- LuScCF2 [C2/m]: r2SCAN+D3(BJ) volumetric mass density 6.521 g cm⁻³, ⟨d$_{NN}$⟩ 2.241 Å, unit-cell parameter a 14.27 Å, lattice parameter b 3.359 Å, unit-cell edge length c 5.801 Å, cell angle beta (conventional cell) 98.45 degrees
- LiTaIrAl [F$\bar{4}$3m], external pressure of 4 GPa: PBEsol (remark: without LO-TO splitting) highest Γ-point phonon frequency 469 cm⁻¹
- Li$_2$SiSSe$_2$ [Cmc2$_1$], same cell size and shape as Li$_2$GeSSe$_2$: PET-OMAD-S (machine-learned potential) lowest zone-center optical phonon frequency (negative if imaginary) 51.92 cm⁻¹
- GaAl$_2$As$_3$ [I$\bar{4}$m2], uniaxial strain ε = +2% along [001]: r2SCAN strain-induced change in total energy 2.438 meV/atom, uniaxial stress (+ tensile, − compressive) 1.725 GPa